Q: What does DFT-r2SCAN give for germanium diffusing interstitially in theta-Al2O3 (path: the lowest for long-range travel along one line, charge 0) (remark: not checked against measurements)?
A: The minimum eigenvalue of ΔP_ij = P_ij(saddle) − ⟨P_ij(ground state)⟩, averaged over orientations, P being the elastic dipole tensor (positive for expansion) is -8.2 eV, the ΔP_2 (ΔP_1 ≤ ΔP_2 ≤ ΔP_3), principal values of the saddle-point elastic dipole minus the orientation-averaged ground-state dipole, positive = expansive is -5.5 eV and the largest principal value of the saddle-point elastic dipole tensor relative to the orientationally averaged ground-state dipole tensor (positive for lattice expansion) is 6.2 eV.

Task: estimate the RPBE result for vacancy-mediated manganese diffusion on the gold sublattice in fcc Au (path: the lowest for long-range travel) (remark: a rival form or path lies close; the same calculation in PBEsol missed its lab check).
Answer: minimum eigenvalue of ΔP_ij = P_ij(saddle) − ⟨P_ij(ground state)⟩, averaged over orientations, P being the elastic dipole tensor (positive for expansion) 1.2 eV, ΔP_2 (ΔP_1 ≤ ΔP_2 ≤ ΔP_3), principal values of the saddle-point elastic dipole minus the orientation-averaged ground-state dipole, positive = expansive 1.6 eV and largest principal value of the saddle-point elastic dipole tensor relative to the orientationally averaged ground-state dipole tensor (positive for lattice expansion) 5.5 eV